DFT results

substitutional C on the Si site near the interface of SiO₂ on the polar faces of 4H-SiC, model 3, 4.1 Å into amorphous SiO₂ from interface 1 (Si face, (0001), of 4H-SiC), site bonded to 4 O by TASK (remark: one site in one model; one charge is only metastable; includes a wider rearrangement of the stack; the same calculation in HSE06 missed its lab check) → +1/0 CTL referenced to the 4H-SiC VBM -1.74 eV